{"compound": "trigonal Mg1 O4 Zn3", "space_group": "P3m1", "system": "ε_[0001] = -3%, uniaxial", "method": "SevenNet-0 (machine-learned potential)", "strain energy E_s [meV atom⁻¹]": 4.519, "tension-positive uniaxial stress [GPa]": -3.704}
{"compound": "rhombohedral Al2 Ga1 In1 O6", "space_group": "R3", "method": "HSE06@PBE", "calculated electronic band gap [eV]": 4.93}
{"compound": "Mo1 S4 W1", "system": "2D sheet, under an in-plane biaxial strain of -1.5%", "method": "PET-MAD-S 1.6 (machine-learned potential)", "strain energy E_s [meV atom⁻¹]": 7.737, "average in-plane stress (tensile positive) [N/m]": -2.842}
{"compound": "hexagonal N5 Ta4 V1", "space_group": "P-6m2", "system": "(0001) in-plane biaxial strain of -1.6%", "method": "r2SCAN", "ε_zz (z normal to the (0001) plane) [%]": 0.571}
{"compound": "orthorhombic O4 Si1 Ti1", "space_group": "Cmmm", "system": "(001) in-plane biaxial strain of +1%", "method": "r2SCAN", "calculated electronic band gap [eV]": 1.49}
{"compound": "CdZnS2", "space_group": "R3m", "method": "MACE-MPA-0 (machine-learned potential)", "G_VRH [GPa]": 21.45, "VRH Young's modulus [GPa]": 57.19, "c11 [GPa]": 89.95, "c12 [GPa]": 40.23, "c13 [GPa]": 36.17, "c33 [GPa]": 110.6}
{"compound": "trigonal Mo2 S1 Se7 W2", "space_group": "P3m1", "system": "(0001) in-plane biaxial strain of -2.4%", "method": "PBE0@PBE", "calculated electronic band gap [eV]": 1.75}
{"compound": "trigonal Ge1 O8 Si2 Sn1", "space_group": "P3", "system": "at a pressure of 4 GPa", "method": "PET-OMat-S (machine-learned potential)", "mean atomic volume [Å³ per atom]": 17.0}